DFT results

Compound  System  Functional  Remark  non-dissociative adsorption energy (negative if bound) [eV]
bare W(110) slab  methoxo(methyl)bis(methylcyclopentadienyl)hafnium adsorbed on a full inhibitor layer of acetylacetone (enol) (bound by Hacac → C5H7O2* + ½ H2; 2.7 per nm²), less one molecule per cell,, cell footprint 1.48 nm²  optB88-vdW//r2SCAN+rVV10  not checked against measurements  -1.35
β-Si₃N₄(0001) with 6.0 OH/nm² and 6.0 NH/nm²  H2 adsorbed on a full inhibitor layer of (dimethylamino)trimethylsilane (bound by SiMe3(NMe2) + H* → SiC3H9* + C2H7N; 2.0 per nm²), cell footprint 1.50 nm²  rev-vdW-DF2//r2SCAN+rVV10  r2SCAN+rVV10 missed its lab check on layers' densities and losses; the slab has a lower form  -0.03
amorphous SiO2 with 4.1 OH per nm²  tetrakis(tert-butoxo)hafnium adsorbed on a full inhibitor layer of (dimethylamino)trimethylsilane (bound by SiMe3(NMe2) + H* → SiC3H9* + C2H7N; 2.8 per nm²), 1.45 nm² cell  ωB97M-V//r2SCAN+rVV10  not checked against measurements; one patch of a glass that a learned potential made; the slab has a lower form  -0.94
a-Al₂O₃ (7.2 OH/nm²)  MoCl5 adsorbed on a full inhibitor layer of 1-octanethiol (bound by OctSH + OH* → C8H17S* + H2O; 4.5 per nm²), less one molecule per cell,, cell footprint 1.11 nm²  HSE06-D3(BJ)//r2SCAN+rVV10  not checked against measurements; includes a rearrangement of the surface; one patch of a glass that a learned potential made; the slab has a lower form  -1.63
bare Ru(0001) slab  dicarbonyl(cyclopentadienyl)cobalt adsorbed, cell footprint 1.01 nm²  rev-vdW-DF2//r2SCAN+rVV10  this method missed its lab check on desorption  -3.34
bare Cu(111)  diethyl disulfide adsorbed, 0.88 nm² cell  optB88-vdW//r2SCAN+rVV10  not checked against measurements; crowded by its periodic images  -1.20
a-TiO₂ (4.1 OH/nm²)  HfCl4 adsorbed on a full inhibitor layer of (dimethylamino)trimethylsilane (bound by SiMe3(NMe2) + H* → SiC3H9* + C2H7N; 3.4 per nm²), less one molecule per cell,, cell footprint 1.46 nm²  rev-vdW-DF2//r2SCAN+rVV10  not checked against measurements; includes a rearrangement of the surface; one patch of a glass that a learned potential made  -1.34